DFT results

the gas-phase ligand-exchange reaction In(CH3)3 + SiF4 → In(CH3)2F + SiF3CH3 was studied in ωB97X-D3(BJ), where its length of the reacting In–C bond in the first reactant equals 2.15 Å, its Mayer bond order of the reacting In-C bond in the first reactant equals 1.03, its q_Hirshfeld(In) in the first reactant equals 0.60 e, its Si–F bond length (reacting bond, second reactant) equals 1.57 Å, its MBO(Si–F) for the reacting bond in the second reactant equals 1.20 and its Hirshfeld charge on Si in the second reactant equals 0.69 e.
the post-reaction complex of the ligand exchange In(CH3)3 + SnCl4 → In(CH3)2Cl + Sn(CH3)Cl3 in the gas phase (singlet state) was studied in ωB97X-D3(BJ), where its scissile In–C bond distance equals 4.32 Å, its Mayer bond order of the In–C bond broken in the reaction equals 0.00, its scissile Sn–Cl bond distance equals 2.80 Å, its Mayer bond order of the Sn–Cl bond broken in the reaction equals 0.38, its r_In–Cl (bond formed during the reaction) equals 2.47 Å and its In–Cl Mayer BO (bond made in the reaction) equals 0.59.